{"formula": "3C-SiC", "case": "Ga-for-C substitution (GaC)", "xc": "HSE06", "remark": "a charge may not be stable; not checked against measurements", "transition level above valence band (+3/+2) [eV]": 0.01, "transition level below conduction band (+3/+2) [eV]": 2.22}
{"formula": "baddeleyite-type HfO₂", "case": "Ti-for-Hf substitution (TiHf), net spin 1 μB at charge -1 and 2 μB at charge -2", "xc": "HISS", "remark": "this method missed its lab check", "transition level above valence band (-1/-2) [eV]": 5.88, "transition level below conduction band (-1/-2) [eV]": 0.69}